DFT results

We ran rev-vdW-DF2 on the elementary step SiClN(C(CH3)(NCH3))(CH3)* → SiCl* + Me-amd* over Ni-terminated δ-Ni2Si(100) in the b < a < c setting (Me-amd: N,N'-dimethylacetamidinate) (remark: this method missed its lab check) and found that its energy barrier for the surface reaction from the adsorbed initial state is 0.60 eV.

We ran rev-vdW-DF2//r2SCAN+rVV10 on the etch step (*O)3SiF + HCl(g) + H2O(g) → (*O)2SiClF + *OH + H2O(g) (HCl breaking the Si-O back bond, with H2O as the proton's relay) on amorphous SiO2 surface with a coverage of 4.1 OH/nm² (Si site, starting coordination 1 F (1.58 Å) + 3 O (1.60, 1.61, 1.63 Å), rupture of the 1.63 Å bond, lateral cell area 1.45 nm²) (remark: r2SCAN+rVV10 missed its lab check on barriers; a lower path may exist; one patch of a glass that a learned potential made; one site of one small amorphous model; the reference surface relaxed to a lower form; the surface is metastable, as it has a lower form) and found that its energy barrier from the adsorbed reactants to the transition state is 1.04 eV, its ΔETS vs. isolated reactants is 0.06 eV, its activation energy of the reverse reaction starting from the adsorbed products is 1.55 eV and its overall Ea (max. rise from any state to a later one, incl. desorption) is 1.04 eV.

We ran r2SCAN with semicore states on a Ga atom (bonded to 4 O at 1.81 to 1.91 Å) in amorphous InGaZnO4 of low density (5.53 g/cm³) (defect-free, quenched sample 6) (remark: such values missed their lab check; a learned potential made the glass) and found that its ⁷¹Ga quadrupole coupling constant (C_Q) is 15.4 MHz.

When an O atom (neighbours Ga at 1.90 Å (which has 5 O), In at 2.01 Å (5 O), In at 2.07 Å (6 O)) in amorphous In-Ga-Zn-O (In:Ga:Zn = 4:1:1) (defect-free, melt-quenched sample 3, broadened by 1 eV, energy scale aligned to the experimental peak of ZnO) is calculated with r2SCAN with half a core hole (remark: such values missed their lab check; a learned potential made the glass), the O K-edge absorption threshold (taken at a cross-section of 0.25 Mb) is 531.76 eV, the center of gravity of the O K-edge absorption from 528 to 548 eV is 538.66 eV, the energy of the 1st of 3 peaks in the oxygen K-edge X-ray absorption spectrum is 534.4 eV, the O K-edge absorption peak energy (2nd of 3 peaks) is 537.7 eV and the E_peak (O K-edge absorption, peak 3 of 3) is 546.9 eV.

When Si at the As position (Si_As) in zinc-blende aluminum arsenide (space group F-43m) (q = -1, defect density 1×10²⁰ cm⁻³, without phonon-carrier scattering) is calculated with r2SCAN + T-matrix and Boltzmann transport (remark: this method missed its lab check on dopants that give free carriers; the defect's scattering is probably a little low), the κL at 200 K is 94.6 W/m·K, the κL at 400 K is 49.2 W/m·K and the κL at 600 K is 32.3 W/m·K.

We ran transition-state theory on optB88-vdW//r2SCAN+rVV10 on the reaction Mo(NtBu)2(NMe2)2 → Mo(NtBu)2(NMe2)* + NMe2* (Mo(NtBu)2(NMe2)2 = bis(tert-butylimido)bis(dimethylamido)molybdenum) at a full inhibitor layer of 3-hexyne (bound by hexyne → C6H9* + ½ H2; 3.4 per nm²), less one molecule per cell, on bare W(110) (1.48 nm² cell, gas at 10 Pa) (remark: not checked against measurements; a higher saddle may lie on the way; the inhibitors move aside, over an unknown barrier; with estimated vibrations) and found that its kB T² d ln k/dT for the reaction from the adsorbed state at 250 °C is 3.88 eV, its log10 of the forward rate constant from the adsorbed state (s⁻¹) at 250 °C is -28.1 and its log10 of the fraction of impinging molecules that react at 250 °C is -37.8.

We ran LDA on r2SCAN+rVV10 geometries on a slab model of the monoclinic HfO2 (-111) surface (P21/c, free-standing, 6 cation layers) (bare slab, 2 Sc_Hf + 1 V_O per 44 Å² cell, Sc in the topmost cation layer) (remark: the same calculation in r2SCAN+rVV10 missed its lab check) and found that its segregation energy from the film's middle (negative if favorable) is -0.758 eV per Sc.

When Br substituting for one Ru atom in the first layer of the Ru(10-11) surface (Br displaced from the lattice site after relaxation) is calculated with BEEF-vdW on rescaled rev-vdW-DF2 geometries (remark: the same calculation in rev-vdW-DF2 missed its lab check on pure metals), the substitution energy of Br for Ru (Br referenced to gas-phase HBr minus ½ H2, Ru to solid Ru) is -0.96 eV and the segregation energy ΔE_seg referenced to a like site 4.4 Å beneath the surface (negative values favour this site) is -5.29 eV.